Relaxed structures from a DFT study of Si on Al's site near the interface of amorphous Al2O3 on amorphous InGa3Zn2O8

They can include metastable forms and reference structures, such as a clean host or a free molecule. Learned potentials proposed many of the starting structures, and made any amorphous part.

A periodic cell (Al51Ga30In10O158SiZn20, charge +1), relaxed in r2SCAN:
270
Lattice="11 0 0 0 11 0 0 0 25.3497" pbc="T T T"
Ga 8.362 3.875 0.179
O 7.842 9.156 0.265
O 0.238 9.882 0.253
In 2.545 3.928 0.446
Zn 3.576 0.691 0.687
O 5.949 7.178 0.736
Ga 9.573 9.033 0.925
Ga 5.589 5.25 0.957
Zn 7.98 0.935 1.084
O 3.734 5.541 1.08
Ga 3.248 7.348 1.067
O 5.769 3.214 1.201
O 8.938 5.34 1.242
O 1.416 7.717 1.196
In 10.939 6.143 1.256
O 8.964 2.7 1.56
O 2.964 2.307 1.694
Zn 10.969 2.801 1.73
O 3.25 10.092 1.707
O 0.337 0.905 1.79
Zn 1.373 9.894 1.895
O 8.994 10.542 2.081
O 6.385 0.456 2.151
O 0.755 4.431 2.341
O 9.831 7.757 2.329
Ga 5.963 2.146 2.653
O 3.933 7.809 2.745
O 5.973 5.529 2.81
Zn 8.267 6.391 2.8
Zn 8.729 3.661 3.24
O 7.272 7.984 3.24
Ga 10.239 0.326 3.254
Ga 5.613 7.307 3.369
Ga 3.791 9.839 3.433
In 7.248 10.019 3.414
Ga 2.785 2.021 3.482
O 0.348 9.805 3.615
O 7.268 2.517 3.914
O 4.604 2.55 3.899
Zn 4.769 4.597 3.946
O 0.956 6.704 3.851
Ga 10.699 8.037 3.956
O 2.807 0.332 4.096
Ga 1.236 4.802 4.096
O 9.982 1.915 4.237
O 8.732 5.214 4.303
O 5.382 9.746 4.334
Zn 2.794 7.119 4.371
O 1.71 2.937 4.603
O 3.079 5.191 4.674
O 8.701 10.72 4.827
O 2.927 8.918 5.02
Zn 1.579 10.345 5.147
Ga 8.271 1.557 5.182
O 5.068 7.217 5.166
Ga 5.454 2.452 5.601
O 5.888 4.26 5.641
O 10.017 7.995 5.63
O 0.499 4.705 5.841
Zn 10.688 2.906 5.876
O 6.623 1.111 6.046
Ga 4.599 8.872 5.975
In 7.811 4.979 6.212
Zn 4.789 5.861 6.444
O 8.736 2.856 6.498
In 2.41 3.873 6.562
Zn 10.733 6.336 6.617
In 9.119 9.595 6.659
O 0.498 10.306 6.677
O 4.015 2.446 6.753
O 4.523 10.467 6.968
O 7.078 9.175 7.143
O 0.941 2.45 7.445
O 1.345 7.07 7.439
Ga 6.304 10.819 7.396
O 9.182 5.726 7.496
O 6.31 6.021 7.65
Zn 1.478 0.569 7.791
O 3.614 5.104 7.76
O 4.205 8.069 7.792
Ga 0.829 8.747 7.758
O 8.831 0.253 8.064
Ga 4.434 1.946 8.469
In 8.051 2.233 8.5
O 10.093 8.849 8.46
O 6.13 1.212 8.665
Zn 2.873 6.718 8.717
Ga 3.85 9.814 8.665
In 6.185 7.842 8.759
O 2.002 9.589 8.845
O 3.156 0.748 8.904
Ga 5.46 4.849 8.967
O 7.132 4.014 9.09
Ga 0.374 2.746 9.22
Zn 8.773 5.143 9.273
O 9.659 3.238 9.541
O 5.524 9.758 9.558
O 0.248 0.876 9.698
O 4.505 3.32 9.675
O 1.617 3.969 9.818
Ga 9.588 10.933 9.771
Ga 9.502 7.919 9.926
O 4.858 6.324 9.964
O 7.776 7.338 9.976
Zn 1.912 0.063 10.374
O 10.055 6.241 10.385
O 8.216 1.021 10.546
Zn 6.313 0.269 10.551
O 2.076 6.949 10.595
Ga 3.08 3.364 10.831
O 9.81 9.488 10.982
In 0.742 5.407 11.195
O 3.023 9.799 11.27
O 2.453 1.757 11.501
In 9.168 2.6 11.68
Zn 7.874 6.317 11.738
Ga 4.468 6.369 11.773
Ga 2.208 8.3 11.876
O 5.327 1.032 12.041
O 3.541 4.689 12.045
O 0.011 3.539 12.057
O 8.214 4.462 12.133
O 6.108 6.901 12.417
Zn 3.691 0.16 12.5
O 10.3 1.052 12.804
Ga 1.075 1.547 12.777
Ga 9.876 9.126 12.841
O 3.511 7.486 12.956
O 8.531 7.848 12.958
O 0.653 8.348 12.988
O 0.675 5.658 13.298
Ga 6.195 1.867 13.395
O 1.985 0.047 13.469
Ga 6.771 8.247 13.537
O 8.042 2.111 13.612
O 5.999 3.679 13.663
Al 0.163 4.069 13.829
Zn 4.117 4.13 13.768
Al 7.84 4.096 13.823
O 6.591 10.043 13.767
O 1.38 2.793 14.038
Al 0.736 7.083 14.274
O 9.732 10.03 14.438
Ga 9.463 0.945 14.576
O 9.553 4.028 14.588
O 7.52 5.611 14.79
Al 3.774 7.512 14.793
O 4.227 5.714 15.003
O 5.537 1.366 15.107
O 5.792 7.623 15.084
O 3.411 9.31 15.079
Al 2.042 10.478 15.113
O 2.128 6.831 15.271
O 10.37 7.292 15.332
Al 6.505 10.851 15.304
O 3.328 3.439 15.513
Al 5.9 5.797 15.616
Al 8.81 6.498 15.717
Al 1.523 2.513 15.814
O 8.095 0.379 15.91
O 10.581 1.908 15.877
O 0.862 4.301 15.89
Al 2.566 5.148 15.857
Al 9.988 9.005 15.944
O 2.344 0.95 16.033
O 0.726 9.662 16.027
O 8.303 8.22 16.078
Al 4.836 2.704 16.158
Al 9.88 3.577 16.375
O 5.868 4.133 16.474
O 5.786 9.819 16.515
Al 6.631 8.222 16.726
Al 4.119 9.368 16.718
O 9.062 5.196 16.933
O 8.175 2.885 16.954
O 4.135 7.661 17.028
O 6.747 6.382 17.175
Al 7.389 4.434 17.354
Al 8.067 1.223 17.47
O 2.674 5.315 17.607
O 4.402 1.95 17.655
O 2.984 10.202 17.657
O 1.648 2.57 17.768
Al 1.225 9.633 17.755
Al 2.781 1.029 17.907
O 10.279 9.128 18.098
O 10.427 3.479 18.195
Al 2.961 6.989 18.15
O 1.497 7.971 18.231
O 6.636 0.638 18.336
Al 1.294 4.344 18.331
O 9.46 0.824 18.491
Al 0.029 1.81 18.536
O 6.95 8.558 18.452
O 1.006 0.216 18.582
O 0.228 5.742 18.602
Al 9.568 5.067 18.945
Al 7.35 6.854 18.919
Al 10.853 7.451 18.948
O 7.604 4.793 19.081
O 9.096 6.876 19.09
Al 5.228 1.577 19.204
Al 9.55 10.249 19.344
Al 6.483 10.085 19.351
O 3.502 0.95 19.676
O 4.855 9.364 19.699
O 3.548 6.821 19.792
O 6.037 2.943 20.119
O 1.987 4.244 20.068
O 6.063 6.468 20.092
O 8.047 10.068 20.236
O 0.578 1.895 20.255
Al 1.102 0.149 20.476
Al 6.242 4.725 20.5
O 5.81 0.492 20.638
O 2.237 9.75 20.622
O 9.886 4.687 20.672
O 0.288 7.515 20.673
Al 5.003 7.839 20.667
Al 3.915 10.504 20.698
Al 3.027 5.503 20.82
O 10.547 10.325 20.767
Al 1.411 3.029 21.247
O 4.461 4.63 21.408
Al 6.635 1.869 21.47
Al 0.13 5.839 21.517
Al 1.832 8.148 21.536
O 6.327 8.551 21.714
O 1.881 6.246 21.934
O 3.69 8.157 21.936
Al 7.686 9.56 21.894
O 8.321 2.333 21.983
O 7.271 4.883 22.022
Al 8.964 4.215 22.138
O 1.113 0.391 22.287
O 2.791 2.419 22.252
O 0.523 3.974 22.409
O 4.044 10.872 22.543
Al 10.725 10.177 22.579
Al 4.205 3.404 22.665
O 9.839 6.055 22.728
O 9.187 9.069 22.718
O 7.191 0.05 22.909
O 5.704 2.483 22.852
O 0.897 8.814 23.045
Al 2.595 0.795 23.061
Al 8.485 1.307 23.449
Al 6.625 5.738 23.429
O 5.051 6.342 23.546
Al 9.339 7.49 23.517
Al 4.279 7.863 23.535
Al 5.502 10.756 23.605
O 10.012 0.477 23.874
O 9.345 3.823 23.933
O 7.614 7.149 24.005
Al 0.109 3.947 24.081
O 5.565 9.04 24.262
O 4.089 3.488 24.429
O 2.134 0.549 24.713
O 2.963 8.059 24.693
O 7.579 1.992 24.83
Al 5.729 2.585 24.767
O 6.713 4.6 24.828
Al 1.097 8.392 24.79
O 5.131 0.871 24.905
O 0.981 5.151 25.021
O 10.315 7.662 24.986
O 0.515 2.576 25.119
Si 6.738 8.135 25.061
Al 0.415 0.742 25.206

A periodic cell (Al51Ga30In10O158SiZn20, net moment 1 μB), relaxed in r2SCAN:
270
Lattice="11 0 0 0 11 0 0 0 25.3497" pbc="T T T"
Ga 8.364 3.885 0.169
O 0.247 9.886 0.24
O 7.844 9.155 0.251
In 2.539 3.934 0.45
Zn 3.582 0.696 0.694
O 5.938 7.176 0.71
Ga 9.575 9.042 0.921
Ga 5.587 5.248 0.958
Zn 7.984 0.954 1.084
O 3.735 5.548 1.068
Ga 3.253 7.356 1.067
O 5.76 3.221 1.191
O 8.939 5.356 1.216
O 1.42 7.721 1.19
In 10.946 6.147 1.262
O 8.97 2.712 1.543
O 2.967 2.31 1.691
Zn 10.972 2.8 1.733
O 3.254 10.087 1.696
O 0.338 0.905 1.783
Zn 1.373 9.913 1.896
O 6.381 0.467 2.135
O 8.998 10.551 2.062
O 0.775 4.431 2.325
O 9.833 7.766 2.323
Ga 5.958 2.155 2.649
O 3.939 7.811 2.744
O 5.975 5.535 2.804
Zn 8.267 6.4 2.783
Zn 8.75 3.663 3.241
O 7.268 7.998 3.204
Ga 10.232 0.329 3.259
Ga 5.618 7.311 3.374
Ga 3.794 9.843 3.428
In 7.247 10.033 3.405
Ga 2.784 2.029 3.483
O 0.351 9.81 3.614
O 0.954 6.708 3.827
O 7.272 2.533 3.893
O 4.601 2.557 3.897
Zn 4.769 4.606 3.948
Ga 10.698 8.041 3.954
O 2.804 0.334 4.083
Ga 1.239 4.806 4.09
O 9.98 1.944 4.213
O 8.742 5.233 4.283
O 5.385 9.756 4.331
Zn 2.789 7.127 4.363
O 1.708 2.947 4.601
O 3.077 5.207 4.67
O 8.715 10.741 4.802
O 2.935 8.921 5.017
Zn 1.584 10.346 5.149
Ga 8.269 1.577 5.169
O 5.091 7.223 5.169
Ga 5.441 2.463 5.607
O 5.885 4.269 5.635
O 10.025 8.005 5.633
O 0.495 4.724 5.832
Zn 10.687 2.918 5.87
O 6.62 1.12 6.026
Ga 4.61 8.879 5.973
In 7.82 5 6.19
Zn 4.8 5.868 6.448
O 8.726 2.883 6.481
In 2.404 3.894 6.573
Zn 10.735 6.347 6.62
In 9.117 9.609 6.647
O 0.522 10.314 6.695
O 4.002 2.45 6.757
O 4.527 10.477 6.97
O 7.072 9.178 7.136
O 0.93 2.472 7.442
Ga 6.315 10.834 7.379
O 9.176 5.752 7.497
O 1.326 7.08 7.48
O 6.321 6.018 7.658
Zn 1.493 0.605 7.772
O 3.625 5.117 7.769
O 4.213 8.072 7.779
Ga 0.829 8.768 7.788
O 8.811 0.272 8.037
Ga 4.427 1.947 8.472
In 8.038 2.25 8.481
O 10.086 8.914 8.497
O 6.123 1.21 8.663
Zn 2.887 6.74 8.711
Ga 3.855 9.816 8.661
In 6.193 7.847 8.757
O 3.144 0.751 8.911
O 2.021 9.557 8.895
Ga 5.461 4.853 8.974
O 7.128 4.019 9.148
Ga 0.364 2.752 9.222
Zn 8.769 5.151 9.264
O 9.645 3.243 9.53
O 5.507 9.743 9.583
O 0.242 0.879 9.698
O 4.505 3.318 9.684
Ga 9.589 10.909 9.734
O 1.625 3.974 9.805
Ga 9.501 7.931 9.941
O 4.861 6.335 9.966
O 7.776 7.345 9.993
Zn 1.894 0.056 10.375
O 10.064 6.251 10.377
Zn 6.311 0.26 10.547
O 8.215 0.994 10.539
O 2.118 6.965 10.621
Ga 3.08 3.371 10.831
O 9.814 9.49 11.009
In 0.766 5.432 11.153
O 3.004 9.829 11.321
O 2.451 1.779 11.537
In 9.134 2.579 11.647
Zn 7.863 6.31 11.738
Ga 4.451 6.386 11.767
Ga 2.21 8.319 11.904
O 5.33 1.042 12.044
O -0.001 3.526 11.974
O 3.527 4.702 12.05
O 8.246 4.465 12.165
O 6.099 6.892 12.428
Zn 3.68 0.201 12.51
O 10.298 1.098 12.843
Ga 1.078 1.581 12.812
Ga 9.869 9.116 12.854
O 3.512 7.492 12.979
O 8.528 7.833 12.982
O 0.656 8.348 13.018
O 0.626 5.655 13.282
Ga 6.19 1.876 13.398
O 1.977 0.091 13.505
Ga 6.765 8.243 13.538
O 8.035 2.123 13.633
O 5.996 3.688 13.671
Al 0.064 4.061 13.682
Zn 4.117 4.149 13.767
Al 7.838 4.089 13.841
O 6.593 10.039 13.773
O 1.297 2.869 14.085
Al 0.727 7.064 14.279
O 9.732 10.03 14.448
Ga 9.463 0.949 14.593
O 9.569 4.035 14.612
O 7.523 5.602 14.807
Al 3.768 7.508 14.81
O 4.233 5.714 15.023
O 5.534 1.367 15.112
O 5.795 7.622 15.093
O 3.394 9.309 15.089
Al 2.032 10.486 15.133
O 2.12 6.797 15.27
O 10.37 7.286 15.349
Al 6.505 10.853 15.305
O 3.323 3.436 15.507
Al 5.904 5.796 15.627
Al 8.808 6.497 15.732
O 8.094 0.377 15.918
O 10.575 1.905 15.91
Al 1.489 2.518 15.852
Al 2.591 5.139 15.893
O 2.333 0.961 16.045
Al 9.987 9.002 15.952
O 0.719 9.666 16.044
O 8.303 8.218 16.092
Al 4.829 2.702 16.162
O 0.899 4.287 16.15
Al 9.891 3.577 16.403
O 5.863 4.129 16.484
O 5.783 9.822 16.515
Al 6.627 8.224 16.731
Al 4.115 9.38 16.721
O 9.057 5.191 16.945
O 8.169 2.879 16.955
O 4.134 7.673 17.026
O 6.744 6.382 17.183
Al 7.386 4.426 17.362
Al 8.066 1.22 17.479
O 2.735 5.327 17.637
O 4.398 1.948 17.659
O 2.976 10.207 17.661
O 1.641 2.529 17.82
Al 1.22 9.629 17.772
Al 2.775 1.029 17.924
O 10.276 9.117 18.108
O 10.396 3.462 18.229
Al 1.27 4.354 18.225
Al 2.974 7.001 18.165
O 1.501 7.967 18.237
O 6.633 0.632 18.337
O 9.454 0.815 18.503
O 6.946 8.558 18.456
O 0.989 0.198 18.611
Al 0.024 1.806 18.568
O 0.214 5.745 18.579
Al 7.346 6.853 18.925
Al 9.567 5.061 18.955
Al 10.85 7.443 18.951
O 7.596 4.789 19.087
O 9.089 6.872 19.104
Al 5.226 1.569 19.206
Al 6.482 10.083 19.362
Al 9.553 10.243 19.353
O 3.506 0.94 19.683
O 4.851 9.362 19.699
O 3.55 6.839 19.808
O 1.959 4.257 20.039
O 6.038 2.936 20.115
O 6.058 6.466 20.094
O 8.049 10.065 20.239
O 0.561 1.88 20.287
Al 1.093 0.138 20.495
Al 6.233 4.72 20.497
O 5.817 0.486 20.639
O 2.23 9.742 20.621
O 9.885 4.686 20.678
O 0.292 7.5 20.673
Al 5.001 7.838 20.674
Al 3.906 10.491 20.705
Al 3.015 5.494 20.795
O 10.54 10.313 20.784
Al 1.41 3.046 21.225
O 4.451 4.619 21.384
Al 6.634 1.866 21.469
Al 0.141 5.825 21.526
Al 1.835 8.14 21.538
O 6.332 8.555 21.704
O 1.896 6.246 21.933
O 3.693 8.182 21.94
Al 7.69 9.562 21.898
O 8.318 2.332 21.976
O 7.266 4.881 22.016
Al 8.956 4.214 22.134
O 2.783 2.421 22.237
O 1.117 0.369 22.303
O 0.538 3.99 22.404
O 4.044 10.881 22.541
Al 10.723 10.169 22.595
Al 4.196 3.406 22.655
O 9.843 6.054 22.731
O 9.185 9.066 22.725
O 5.698 2.488 22.842
O 7.191 0.054 22.907
O 0.894 8.799 23.044
Al 2.595 0.804 23.063
Al 8.486 1.314 23.448
Al 6.622 5.74 23.422
O 5.047 6.342 23.505
Al 9.341 7.486 23.522
Al 4.279 7.865 23.534
Al 5.501 10.761 23.603
O 10.008 0.479 23.872
O 9.347 3.815 23.918
O 7.611 7.148 23.995
Al 0.112 3.953 24.075
O 5.567 9.042 24.251
O 4.081 3.492 24.418
O 2.141 0.563 24.716
O 2.966 8.062 24.69
O 7.573 2.001 24.821
Al 5.724 2.594 24.76
O 6.709 4.602 24.817
Al 1.099 8.39 24.792
O 5.128 0.878 24.896
O 0.979 5.159 25.013
O 10.315 7.666 24.986
O 0.513 2.58 25.11
Si 6.739 8.137 25.052
Al 0.419 0.747 25.206

A periodic cell (Al51Ga30In10O158SiZn20, charge +1), relaxed in r2SCAN:
270
Lattice="11 0 0 0 11 0 0 0 25.3497" pbc="T T T"
Ga 8.334 3.869 0.18
O 0.217 9.856 0.241
O 7.838 8.976 0.368
In 2.515 3.852 0.451
O 5.792 7.11 0.63
Zn 3.58 0.649 0.669
Ga 9.563 8.992 0.942
Ga 5.549 5.203 0.958
Ga 3.27 7.288 1.02
Zn 7.964 0.928 1.08
O 3.688 5.461 1.119
O 5.734 3.191 1.192
O 8.941 5.326 1.24
O 1.429 7.75 1.242
In 10.958 6.129 1.295
O 8.935 2.691 1.565
O 2.955 2.252 1.702
O 3.241 10.049 1.676
O 0.322 0.885 1.79
Zn 10.932 2.775 1.756
Zn 1.366 9.793 1.89
O 6.365 0.436 2.135
O 8.981 10.528 2.069
O 0.735 4.396 2.363
O 9.84 7.729 2.353
Ga 5.936 2.121 2.64
O 3.926 7.772 2.72
O 5.968 5.506 2.8
Zn 8.262 6.382 2.779
Ga 10.233 0.296 3.245
Zn 8.688 3.667 3.229
O 7.251 7.955 3.218
Ga 5.598 7.277 3.365
Ga 3.787 9.807 3.402
In 7.236 9.989 3.378
Ga 2.771 1.989 3.487
O 0.341 9.78 3.619
O 4.589 2.533 3.898
O 7.247 2.498 3.902
Zn 4.753 4.575 3.929
O 0.943 6.67 3.855
Ga 10.7 8.014 3.977
O 2.812 0.296 4.085
Ga 1.23 4.771 4.109
O 9.979 1.883 4.234
O 8.725 5.211 4.297
Zn 2.789 7.091 4.328
O 5.372 9.721 4.317
O 1.703 2.905 4.62
O 3.072 5.167 4.678
O 8.679 10.695 4.812
O 2.916 8.884 5
Zn 1.582 10.321 5.139
Ga 8.266 1.539 5.16
O 5.062 7.198 5.161
Ga 5.453 2.445 5.591
O 5.885 4.252 5.629
O 10.029 7.986 5.654
Zn 10.688 2.878 5.869
O 0.498 4.685 5.855
O 6.62 1.104 6.039
Ga 4.579 8.855 5.957
In 7.809 4.972 6.199
Zn 4.788 5.839 6.433
O 8.727 2.85 6.474
In 2.41 3.855 6.572
Zn 10.736 6.316 6.632
In 9.116 9.596 6.649
O 0.512 10.299 6.678
O 4.022 2.437 6.757
O 4.512 10.452 6.956
O 7.082 9.171 7.154
Ga 6.292 10.81 7.373
O 0.939 2.438 7.451
O 9.169 5.724 7.492
O 1.325 7.063 7.479
O 6.309 6.01 7.644
Zn 1.485 0.565 7.79
O 3.618 5.094 7.762
O 4.202 8.061 7.782
Ga 0.823 8.75 7.771
O 8.846 0.263 8.039
Ga 4.44 1.939 8.472
In 8.046 2.225 8.471
O 10.087 8.889 8.48
O 6.13 1.192 8.658
Zn 2.888 6.721 8.702
Ga 3.848 9.806 8.659
In 6.186 7.833 8.752
O 3.159 0.745 8.912
O 2.004 9.583 8.86
Ga 5.463 4.843 8.963
O 7.13 4 9.097
Ga 0.37 2.743 9.226
Zn 8.771 5.137 9.268
O 9.648 3.227 9.518
O 5.509 9.737 9.566
O 0.251 0.874 9.704
O 4.514 3.312 9.681
Ga 9.599 10.912 9.741
O 1.631 3.967 9.797
Ga 9.499 7.921 9.928
O 4.87 6.322 9.959
O 7.778 7.326 9.974
O 10.08 6.246 10.348
Zn 1.914 0.076 10.384
Zn 6.311 0.251 10.542
O 8.22 0.993 10.531
O 2.128 6.964 10.606
Ga 3.087 3.37 10.83
O 9.81 9.486 10.989
In 0.774 5.433 11.146
O 3.018 9.825 11.295
O 2.454 1.78 11.532
In 9.14 2.583 11.648
Zn 7.851 6.321 11.739
Ga 4.45 6.394 11.761
Ga 2.217 8.32 11.893
O 5.332 1.038 12.028
O 10.993 3.544 11.961
O 3.53 4.708 12.037
O 8.236 4.473 12.139
O 6.094 6.918 12.414
Zn 3.698 0.177 12.518
O 10.31 1.101 12.831
Ga 1.093 1.57 12.821
Ga 9.873 9.12 12.841
O 3.512 7.499 12.975
O 8.524 7.849 12.96
O 0.657 8.348 12.988
O 0.649 5.656 13.267
Ga 6.197 1.878 13.381
O 1.993 0.078 13.5
Ga 6.766 8.259 13.537
O 8.043 2.132 13.604
O 6 3.691 13.655
Al 0.07 4.069 13.676
Al 7.836 4.108 13.824
Zn 4.129 4.177 13.76
O 6.598 10.057 13.764
O 1.302 2.874 14.07
Al 0.742 7.069 14.259
O 9.747 10.04 14.429
Ga 9.468 0.961 14.587
O 9.566 4.046 14.595
O 7.528 5.629 14.784
Al 3.778 7.528 14.818
O 4.247 5.737 15.018
O 5.543 1.378 15.09
O 5.815 7.645 15.095
O 3.413 9.329 15.088
Al 2.048 10.498 15.144
O 2.127 6.814 15.264
O 10.375 7.298 15.307
Al 6.512 10.865 15.302
O 3.334 3.46 15.488
Al 5.918 5.828 15.632
Al 8.817 6.512 15.717
Al 1.494 2.54 15.84
O 8.103 0.398 15.904
O 10.576 1.925 15.902
Al 2.602 5.156 15.886
Al 10.007 9.006 15.922
O 2.337 0.988 16.03
Al 4.854 2.733 16.129
O 0.902 4.306 16.123
O 8.331 8.237 16.099
O 0.725 9.676 16.051
Al 9.879 3.596 16.394
O 5.884 4.159 16.47
O 5.801 9.83 16.517
Al 6.658 8.242 16.749
Al 4.131 9.395 16.729
O 9.057 5.216 16.93
O 8.172 2.894 16.963
O 4.131 7.683 17.01
O 6.763 6.409 17.193
Al 7.401 4.455 17.363
Al 8.074 1.228 17.479
O 4.436 1.975 17.62
O 2.722 5.335 17.635
O 2.981 10.24 17.642
O 1.65 2.56 17.808
Al 1.226 9.653 17.783
Al 2.802 1.069 17.906
O 10.403 3.487 18.215
Al 1.229 4.378 18.184
Al 2.989 7.009 18.162
O 10.316 9.109 18.158
O 6.651 0.619 18.334
O 1.539 8.005 18.288
O 9.467 0.817 18.494
Al 0.026 1.824 18.54
O 0.19 5.78 18.51
O 6.979 8.576 18.476
O 0.997 0.23 18.607
Al 9.578 5.089 18.989
Al 7.376 6.878 18.975
Al 10.907 7.443 19.006
O 7.631 4.831 19.086
Al 5.275 1.602 19.166
O 9.128 6.91 19.221
Al 6.485 10.077 19.394
Al 9.556 10.246 19.358
O 3.538 1.027 19.641
O 4.825 9.37 19.693
O 3.573 6.8 19.789
O 6.16 2.904 20.082
O 1.827 4.326 20.067
O 6.074 6.477 20.126
O 0.525 1.908 20.274
O 8.064 10.117 20.266
Al 1.07 0.195 20.489
Al 6.263 4.704 20.478
O 5.784 0.486 20.622
O 2.28 9.879 20.595
O 9.923 4.676 20.699
Al 3.064 5.418 20.708
O 0.589 7.314 20.724
Al 4.99 7.86 20.705
Al 3.983 10.615 20.677
O 10.584 10.237 20.778
Al 1.381 3.043 21.24
O 4.479 4.495 21.21
Al 6.648 1.834 21.488
Al 1.849 8.398 21.483
Al 0.247 5.71 21.62
O 6.319 8.616 21.659
O 3.594 8.097 21.93
Al 7.674 9.591 21.919
O 8.343 2.332 21.988
O 7.287 4.874 22.008
Al 8.955 4.173 22.126
O 2.772 2.445 22.222
O 2.209 5.943 22.22
O 1.076 0.419 22.299
O 0.504 3.957 22.445
O 4.023 10.918 22.512
Al 4.199 3.439 22.632
Al 10.695 10.197 22.616
O 5.708 2.536 22.828
O 9.925 6.081 22.751
O 9.164 9.067 22.754
O 7.161 0.115 22.862
O 0.898 8.845 23.027
Al 2.581 0.822 23.055
Al 3.456 6.887 23.19
Al 6.572 5.69 23.407
O 4.908 6.017 23.366
Al 8.468 1.315 23.459
Al 9.28 7.462 23.535
Al 5.452 10.7 23.608
O 9.986 0.474 23.892
O 9.323 3.832 23.937
O 7.527 7.118 23.957
Al 0.078 3.94 24.12
O 5.646 9.143 24.331
O 4.04 3.455 24.408
O 2.779 7.692 24.591
O 2.117 0.545 24.706
Al 5.698 2.58 24.739
O 7.561 1.993 24.835
O 6.686 4.577 24.826
Al 1.039 8.338 24.783
O 5.096 0.887 24.866
O 0.97 5.132 25.05
O 10.304 7.624 24.988
Si 6.649 8.127 25.038
O 0.495 2.562 25.138
Al 0.409 0.721 25.229
